Computed values

| formula | space group | case | method | result | experiment |
|---|---|---|---|---|---|
| Fe₂Pb₂OS₂F₂ | I4/mmm | - | r2SCAN | lattice parameter along the a axis 3.993 Å; unit cell dimension c 18.60 Å; density ρ 7.213 g cm⁻³; mean nearest-neighbour (NN) spacing 2.365 Å; shortest bond length from Fe to its first coordination sphere 1.996 Å; first-shell Fe bond distance (max.) 1.996 Å | - |
| carbon dioxide | Pa3̄ | pressurized to 2 GPa | HSE06+D3 | lattice parameter along the a axis 5.377 Å; density ρ 1.880 g cm⁻³; mean nearest-neighbour (NN) spacing 1.160 Å; shortest bond length from C to its first coordination sphere 1.160 Å; first-shell C bond distance (max.) 1.160 Å | CO2 (Pa-3) at ambient pressure: a = 5.62 Å; CO2 (dry ice, Pa-3) at ambient pressure: density = 1560 kg/m³ |
| Al₂Ag₂La | I4/mmm | -0.75% (110) biaxial strain | r2SCAN | lattice parameter along the a axis 4.536 Å; unit cell dimension c 10.39 Å; density ρ 6.349 g cm⁻³; mean nearest-neighbour (NN) spacing 2.757 Å; shortest bond length from Ag to its first coordination sphere 2.624 Å; first-shell Ag bond distance (max.) 2.624 Å | - |
| SrGeF6 | Fm-3m | -1.2% biaxial strain in the (111) plane | r2SCAN | lattice parameter along the a axis 8.397 Å; density ρ 3.078 g cm⁻³; mean nearest-neighbour (NN) spacing 1.873 Å; shortest bond length from F to its first coordination sphere 1.798 Å; first-shell F bond distance (max.) 1.798 Å; lattice strain Δd/d0 of the (111) planes 1.875 % | - |
| Hg2MgZn3S6 | Cm | - | HSE06 | lattice parameter along the a axis 19.71 Å; unit cell dimension b 3.973 Å; unit cell dimension c 6.891 Å; density ρ 5.043 g cm⁻³; mean nearest-neighbour (NN) spacing 2.400 Å; cell angle beta (conventional cell) 96.72 ° | - |
| AuAgBa₂Sb₂ | Pc | -0.5% uniaxial strain parallel to [100] | r2SCAN | lattice parameter along the a axis 6.726 Å; unit cell dimension b 6.776 Å; unit cell dimension c 8.979 Å; density ρ 7.203 g cm⁻³; mean nearest-neighbour (NN) spacing 3.044 Å; shortest bond length from Sb to its first coordination sphere 2.754 Å | - |
| BaBO₃ | P1 | - | r2SCAN | lattice parameter along the a axis 3.915 Å; unit cell dimension b 5.409 Å; unit cell dimension c 8.013 Å; density ρ 4.142 g cm⁻³; mean nearest-neighbour (NN) spacing 1.624 Å; shortest bond length from B to its first coordination sphere 1.326 Å | - |
| sulphur | Cmme | pressurized to 4 GPa | HSE06+D3 | lattice parameter along the a axis 3.749 Å; unit cell dimension b 9.160 Å; unit cell dimension c 4.790 Å; density ρ 2.590 g cm⁻³; mean nearest-neighbour (NN) spacing 1.853 Å; shortest bond length from S to its first coordination sphere 1.853 Å | S (S8 molecular solid, Fddd) at ambient pressure: density = 2.07 g/cm³ (298 K) |